DFT results

crystal & symmetry & method & remark & ΔH$_{mix}$ relative to Na$_3$LaAs$_2$ (P$\bar{3}$m1) and Na$_3$LuAs$_2$ (P$\bar{3}$m1) [meV atom⁻¹] \\
\hline
Na6LaLuAs4 & C2/m & PBEsol+D3(BJ) & doubtful: it includes the strain energy of another functional's geometry & 11.22 \\